r2SCAN+rVV10 predicts that a free-standing (110) film of 6 cation layers cut from rutile (P42/mnm) TiO2 (2×1 cell, bare, doped with 1 Al for Ti and 1 F for O per 38 Å² cell, dopants in the outermost cation layer) (remark: not checked against measurements) has a solution energy (taking up corundum and HF and giving off rutile TiO2 and H2O) of -0.599 eV per Al and a doping-induced shift of the dopant-side vacuum level relative to the far-side vacuum level of -0.08 eV.

PBEsol on r2SCAN+rVV10 geometries gives a free-standing (101) film of 6 cation layers cut from tetragonal (P42/nmc) ZrO2 (indexed on a 3.6 × 3.6 × 5.2 Å cell, with 2 H2O taken up on each face, doped with 1 Al for Zr and 1 interstitial H per 45 Å² cell, dopants in the second cation layer) (remark: not checked against measurements) an energy of solution of aluminum from corundum and H$_{2}$O, forming monoclinic ZrO$_{2}$ of 0.461 eV per Al.

r2SCAN on r2SCAN+rVV10 geometries gives a free-standing (111) film of 6 cation layers cut from polar orthorhombic (Pca21) HfO2 (polar axis c, 1×2 cell, with 2 × (OH⁻ added on the positive face and H⁺ added on the negative face), doped with 2 Al for Hf and 1 O vacancy per 90 Å² cell, dopants in the outermost cation layer at the polarization's positive face) (remark: not checked against measurements; includes a lasting rearrangement of the host) a solution energy relative to corundum and monoclinic HfO$_{2}$ of 0.271 eV per Al.